When the reaction H2O* → OH* + H* on Mo(110) precovered with 5.3 Cl per nm² (1.12 nm² cell) is calculated with rev-vdW-DF2, the O-H separation at the saddle point for the dissociating bond is 1.24 Å, the imaginary frequency of the transition state (magnitude, rigid slab) is 1271 1/cm, the net adsorbate charge at the transition state from Bader analysis is -0.39 e and the zero-point energy contribution to the forward activation barrier is -0.19 eV.
We ran RPBE//rev-vdW-DF2 on the reaction Ta(NH2)Cp(CO)2* → Ta(NH2)Cp(CO)* + CO* on N-terminated ε-TaN(10-11) and found that its activation energy (Ea) relative to the adsorbed reactant state is 0.31 eV.
We ran r2SCAN+rVV10 on a free-standing (-111) slab of monoclinic (P21/c) HfO2 with 6 cation layers (unpassivated, 1 Nb_Hf and 1 N_O per 44 Å² cell, sited in the outermost cation layer) (remark: not checked against measurements) and found that its mean doping-induced bond-vector change in cation layer 1 from the dopant-side face is 0.08 Å, its mean doping-induced bond-vector change in cation layer 2 from the dopant-side face is 0.04 Å, its mean doping-induced bond-vector change in cation layer 3 from the dopant-side face is 0.01 Å, its mean doping-induced bond-vector change in cation layer 4 from the dopant-side face is 0.01 Å, its mean doping-induced bond-vector change in cation layer 5 from the dopant-side face is 0.00 Å and its mean doping-induced bond-vector change in cation layer 6 from the dopant-side face is 0.00 Å.
We ran B3LYP-D4/C-PCM on the second transition state in the aqueous cleavage of the Si-O bond of Si(OSiH3)2F-OSiH3 (a cluster model of SiO2) by NH2OH (by its O) (3 further explicit waters, etchant at 1 mol/L, associative path; at this point: H transfer) and found that its distance between the central Si and the leaving O is 1.846 Å and its imag. freq. (abs. value) is 503 1/cm.